DFT results

| crystal | symmetry | case | theory | remark | result |
|---|---|---|---|---|---|
| WO3 | Pm-3m | +6.75% shear strain between [001] and [110] | DFT-r2SCAN | - | energy relative to the unstrained cell 14.59 meV/atom; shear stress 5.079 GPa |
| YInO3 | Pnma | +3% biaxial strain in the (001) plane | r2SCAN+D3(BJ)-ATM | - | energy relative to the unstrained cell 18.96 meV/atom; mean in-plane stress, positive in tension 7.591 GPa |
| wurtzite zinc selenide | - | +1.8% shear deformation between [11-20] and [1-100] | SevenNet-0 (machine-learned potential) | - | energy relative to the unstrained cell 0.510 meV/atom; shear stress 0.383 GPa |
| TiMoSSe3 | P3m1 | -0.8% biaxial strain in the (0001) plane | GFN1-xTB (tight binding) | doubtful: it relaxed to a cell whose proportions differ from the given one's by over 8% | energy relative to the unstrained cell 1.031 meV/atom; mean in-plane stress, positive in tension -1.224 GPa |
| rhombohedral Ge1 Si6 Sn3 | R3m, #160 | +1.12% shear deformation between [0001] and [11-20] | DFT-r2SCAN | - | energy relative to the unstrained cell 0.416 meV/atom; shear stress 0.487 GPa |
| trigonal Ge1 Si2 Sn1 | P3m1, #156 | (10-10) plane strained biaxially by -2% | GFN1-xTB (tight binding) | - | energy relative to the unstrained cell 8.462 meV/atom; mean in-plane stress, positive in tension -2.730 GPa |
| CaMg2Ag2 | I4/mmm | -1% biaxial strain in the (100) plane | PET-OMat-S (machine-learned potential) | - | energy relative to the unstrained cell 0.405 meV/atom; mean in-plane stress, positive in tension -0.288 GPa |
| 4H-ZnS | P63mc | +2% uniaxial strain along [11-20] | Stillinger-Weber (force field) | - | energy relative to the unstrained cell 1.430 meV/atom; uniaxial stress, positive in tension 1.241 GPa |
| rhombohedral Cd4 Hg1 Se1 Te4 | R3m, #160 | (0001) plane strained biaxially by +1.5% | SevenNet-l3i5 (machine-learned potential) | - | energy relative to the unstrained cell 3.139 meV/atom; mean in-plane stress, positive in tension 0.935 GPa |
| gamma-P3N5 | Imm2 | -3% uniaxial strain along [100], other dimensions held | DFT-PBEsol | - | energy relative to the unstrained cell 23.59 meV/atom; uniaxial stress, positive in tension -27.59 GPa |
| orthorhombic Ge3 Si1 | Pmma, #51 | +3% (010) biaxial strain, out-of-plane dimension fixed | rSCAN | - | energy relative to the unstrained cell 23.26 meV/atom; mean in-plane stress, positive in tension 5.230 GPa |
| BaSiO3 | R-3m | +1.2% biaxial strain in the (11-20) plane | DFT-r2SCAN | - | energy relative to the unstrained cell 3.669 meV/atom; mean in-plane stress, positive in tension 4.046 GPa |
| hexagonal Ge1 Si1 | P-6m2, #187 | (0001) plane strained biaxially by -0.5% | DFT-PBEsol | - | energy relative to the unstrained cell 0.690 meV/atom; mean in-plane stress, positive in tension -1.034 GPa |
| tetragonal Al2 B1 In1 N4 | P-42m, #111 | [001] axis strained uniaxially by +1.2% | PET-OMAD-S (machine-learned potential) | - | energy relative to the unstrained cell 0.876 meV/atom; uniaxial stress, positive in tension 2.347 GPa |
| triclinic Ba2 S1 Se1 Te2 | P1, #1 | (001) plane strained biaxially by -2.4% | vdW-DF | doubtful | energy relative to the unstrained cell 7.742 meV/atom |
| B1 zinc oxide | - | [001] axis strained uniaxially by -1% | rigid-ion Morse (force field) | - | energy relative to the unstrained cell 0.773 meV/atom; uniaxial stress, positive in tension -2.801 GPa |
| rock-salt lead selenide | Fm-3m, #225 | +3.6% shear deformation between [001] and [110] | DFT-PBEsol | - | energy relative to the unstrained cell 2.012 meV/atom; shear stress 0.632 GPa |
| tetragonal Al1 Ca1 Ga2 Zn1 | I-4m2, #119 | (001) plane strained biaxially by +3% | PET-OMAD-S (machine-learned potential) | - | energy relative to the unstrained cell 11.06 meV/atom; mean in-plane stress, positive in tension 2.918 GPa |
| trigonal Ge2 Sn1 | P-3m1, #164 | (0001) plane strained biaxially by +0.5% | GFN1-xTB (tight binding) | - | energy relative to the unstrained cell 0.445 meV/atom; mean in-plane stress, positive in tension 0.523 GPa |
| tetragonal lithium peroxide | P4_2/mnm, #136 | [100] axis strained uniaxially by +1.6% | DFT-r2SCAN | - | energy relative to the unstrained cell -0.068 meV/atom; uniaxial stress, positive in tension -0.173 GPa |
| wurtzite CdTe | P63mc | +1% biaxial strain in the (11-20) plane | PBEsol+D3(BJ) | - | energy relative to the unstrained cell 1.236 meV/atom; mean in-plane stress, positive in tension 0.570 GPa |
| tetragonal O6 Sb1 Sc1 Sr2 | I4/m, #87 | (110) plane strained biaxially by +0.8% | MACE-MPA-0 (machine-learned potential) | - | energy relative to the unstrained cell 1.650 meV/atom; mean in-plane stress, positive in tension 2.422 GPa |
| wurtzite boron nitride | - | (11-20) plane strained biaxially by -1% | r2SCAN+D3(BJ) | - | energy relative to the unstrained cell 4.141 meV/atom; mean in-plane stress, positive in tension -11.17 GPa |
| hexagonal tungsten disilicide | - | +2% (10-10) biaxial strain, out-of-plane dimension fixed | r2SCAN+D3(BJ) | - | energy relative to the unstrained cell 19.50 meV/atom; mean in-plane stress, positive in tension 11.30 GPa |